* cubic Li2AuSb (F-43m): r²SCAN optical dielectric constant (real part, 633 nm) 9.1, Im(ε) at 633 nm 13
* Sc2Al3Ge (R-3m): r²SCAN optical dielectric constant (real part, 633 nm) 2.9, Im(ε) at 633 nm 35
* rhombohedral neptunium monocarbide (R-3m): r²SCAN optical dielectric constant (real part, 633 nm) 5.4, Im(ε) at 633 nm 17
* orthorhombic Ca2CoRh2Ir2B4 (Fmmm): r²SCAN optical dielectric constant (real part, 633 nm) 3.5, Im(ε) at 633 nm 20
* orthorhombic ordered Ta1.5Nb0.5Co (Fmm2): r²SCAN optical dielectric constant (real part, 633 nm) -1.8, Im(ε) at 633 nm 29
* WCrRh6 (P4/mmm): r²SCAN optical dielectric constant (real part, 633 nm) -4.3, Im(ε) at 633 nm 46
* tetragonal Ta4CrMn3 (P4/mmm): r²SCAN optical dielectric constant (real part, 633 nm) 16, Im(ε) at 633 nm 30
* tetragonal Zr5Al2Sb (I4/mcm): r²SCAN optical dielectric constant (real part, 633 nm) 2.8, Im(ε) at 633 nm 16